First-principles data

| Formula | System | Theory | Remark | Result |
|---|---|---|---|---|
| bare Ru(0001) | reaction Hf(NMe2)4 → C8H23HfN4* + H* (by C-H scission; Hf(NMe2)4 = tetrakis(dimethylamido)hafnium) at a full inhibitor layer of butyl(dimethylamino)dimethylsilane (bound by SiMe2(nBu)(NMe2) → SiC8H20N* + ½ H2; 1.9 per nm²), less one molecule per cell,, 1.57 nm² cell, gas at 10 Pa | transition-state theory on r2SCAN+rVV10 | not checked against measurements; a higher saddle may lie on the way; an unconfirmed saddle; no path to this product was searched; the inhibitors move aside, over an unknown barrier; with estimated vibrations | log10 of the net rate per site in s⁻¹ at 150 °C, for this reaction in the absence of competing ones 4.1; log10 of the net rate per site in s⁻¹ at 250 °C, for this reaction in the absence of competing ones 4.1; log10 of the net rate per site in s⁻¹ at 350 °C, for this reaction in the absence of competing ones 4.0 |
| non-crystalline SiO$_{2}$ with 4.1 surface OH groups per square nanometer | reaction O-H* + AlH3(NMe3) → O-AlH2(NMe3)* + H2 (AlH3(NMe3) = trihydrido(trimethylamine)aluminium) at a full inhibitor layer of (dimethylamino)trimethylsilane (bound by SiMe3(NMe2) + H* → SiC3H9* + C2H7N; 2.8 per nm²), less one molecule per cell,, 1.45 nm² periodic slab, gas held at 10 Pa | transition-state theory on optB88-vdW//r2SCAN+rVV10 | not checked against measurements; one patch of a glass that a learned potential made; the slab has a lower form; with estimated vibrations | log10 of the net rate per site in s⁻¹ at 150 °C, for this reaction in the absence of competing ones -2.0; log10 of the net rate per site in s⁻¹ at 250 °C, for this reaction in the absence of competing ones -1.8; log10 of the net rate per site in s⁻¹ at 350 °C, for this reaction in the absence of competing ones -1.7 |
| Si$_{0.5}$Ge$_{0.5}$(100)-2×1 surface with one chlorine atom bonded to each end of every dimer | reaction PH2(tBu) → PH(tBu)* + H* (PH2(tBu) = (tert-butyl)phosphine), 1.22 nm² periodic slab, gas held at 10 Pa | transition-state theory on optB88-vdW//r2SCAN+rVV10 | r2SCAN+rVV10 missed its lab check on sticking probabilities; a lower, reacted state exists; one random arrangement of the alloy; the product can fall back, so it assumes a further step that takes 1 s; with estimated vibrations | log10 of the net rate per site in s⁻¹ at 150 °C, for this reaction in the absence of competing ones -15.9; log10 of the net rate per site in s⁻¹ at 250 °C, for this reaction in the absence of competing ones -15.4; log10 of the net rate per site in s⁻¹ at 350 °C, for this reaction in the absence of competing ones -15.0; log10 of the net rate per site in s⁻¹ at 450 °C, for this reaction in the absence of competing ones -14.7 |
| non-crystalline HfO$_{2}$ with 6.7 surface OH groups per square nanometer | reaction O-H* + MoCl5 → O-MoCl4* + HCl at a full inhibitor layer of bis(dimethylamino)dimethylsilane (bound by SiMe2(NMe2)2 + H* → SiC4H12N* + C2H7N; 1.7 per nm²), less one molecule per cell,, 1.19 nm² periodic slab, gas held at 10 Pa | transition-state theory on HSE06-D3(BJ)//r2SCAN+rVV10 | not checked against measurements; an unconfirmed saddle; its electronic state is in doubt; one patch of a glass that a learned potential made; with estimated vibrations | log10 of the net rate per site in s⁻¹ at 250 °C, for this reaction in the absence of competing ones 4.1; log10 of the net rate per site in s⁻¹ at 400 °C, for this reaction in the absence of competing ones 4.1; log10 of the net rate per site in s⁻¹ at 550 °C, for this reaction in the absence of competing ones 4.0 |
| wurtzite-type CoO(0001) surface with a bridging OH coverage of 5.7 nm⁻² (model of the native oxide of Co) | reaction C2H5O* → C2H4 + OH* at a full inhibitor layer of ethanol (bound by EtOH + OH* → C2H5O* + H2O; 5.7 per nm²), 1.40 nm² of surface per supercell | transition-state theory on r2SCAN+rVV10 | this method missed its lab check on layers' densities and losses; the initial surface has a lower form; the loss may only thin the layer; the reference surface relaxed to a lower form; with estimated vibrations | log10 of the net rate per site in s⁻¹ at 150 °C, for this reaction in the absence of competing ones -10.0; log10 of the net rate per site in s⁻¹ at 250 °C, for this reaction in the absence of competing ones -5.5; log10 of the net rate per site in s⁻¹ at 350 °C, for this reaction in the absence of competing ones -2.4; log10 of the net rate per site in s⁻¹ at 450 °C, for this reaction in the absence of competing ones -0.2 |
| pristine (100) surface of TiN | reaction C4H7O2* → C4H7O* + O* at a full inhibitor layer of butanoic acid (bound by nPrCOOH → C4H7O2* + ½ H2; 5.6 per nm²), 1.78 nm² of surface per supercell | transition-state theory on r2SCAN+rVV10 | this method missed its lab check on layers' densities and losses; faster ways of decomposing weren't searched; the loss may only thin the layer; the product can fall back, so it assumes a further step that takes 1 s; the products may lie far above their lowest places; with estimated vibrations | log10 of the net rate per site in s⁻¹ at 150 °C, for this reaction in the absence of competing ones -24.4; log10 of the net rate per site in s⁻¹ at 250 °C, for this reaction in the absence of competing ones -19.7; log10 of the net rate per site in s⁻¹ at 350 °C, for this reaction in the absence of competing ones -16.6; log10 of the net rate per site in s⁻¹ at 450 °C, for this reaction in the absence of competing ones -14.3 |
| Cu$_{2}$O(100) with 5.6×10¹⁴ cm⁻² bridging OH (copper native oxide model) | reaction O-[C4H12NSi]* + HfCl4 → O-HfCl3* + [C4H12NSi]Cl at a full inhibitor layer of bis(dimethylamino)dimethylsilane (bound by SiMe2(NMe2)2 + H* → SiC4H12N* + C2H7N; 1.4 per nm²), less one molecule per cell,, 1.43 nm² periodic slab, gas held at 10 Pa | transition-state theory on r2SCAN+rVV10 | not checked against measurements; with estimated vibrations | log10 of the net rate per site in s⁻¹ at 150 °C, for this reaction in the absence of competing ones -10.7; log10 of the net rate per site in s⁻¹ at 250 °C, for this reaction in the absence of competing ones -6.2; log10 of the net rate per site in s⁻¹ at 350 °C, for this reaction in the absence of competing ones -3.1 |
| bare copper(111) | reaction Ru(PhEt)(Et-chd) → Ru(Et-chd)* + PhEt* (Ru(PhEt)(Et-chd) = (1-ethyl-1,4-cyclohexadiene)(ethylbenzene)ruthenium) at a full inhibitor layer of 3-hexyne (bound by hexyne → C6H9* + ½ H2; 2.7 per nm²), less one molecule per cell,, 1.48 nm² periodic slab, gas held at 10 Pa | transition-state theory on rev-vdW-DF2//r2SCAN+rVV10 | not checked against measurements; a by-product's leaving isn't counted; from a constrained structure, not a true saddle; the inhibitors move aside, over an unknown barrier; the product can fall back, so it assumes a further step that takes 1 s; with estimated vibrations | log10 of the net rate per site in s⁻¹ at 150 °C, for this reaction in the absence of competing ones -12.7; log10 of the net rate per site in s⁻¹ at 250 °C, for this reaction in the absence of competing ones -12.6; log10 of the net rate per site in s⁻¹ at 350 °C, for this reaction in the absence of competing ones -12.5 |